DFT results

When 2H-AlN is calculated with PBEsol+D3(BJ), the calculated min. direct gap is 4.198 eV. Experimentally, it has a band gap of 6.2 eV (wurtzite, 300 K, direct).

When Cs1 H6 Ir1 Sr1 (F-43m, No. 216) (same cell size and shape as CsBaIrH6) is calculated with r2SCAN+SOC, the calculated min. direct gap is 2.981 eV.

When Fr1 Sc1 Se2 (P63/mmc, No. 194) is calculated with DD-PBE0, the calculated min. direct gap is 2.696 eV.

When Ca1 Hg1 I2 (R-3m, No. 166) (+4.5% equibiaxial strain in (11-20)) is calculated with r2SCAN, the calculated min. direct gap is 3.821 eV.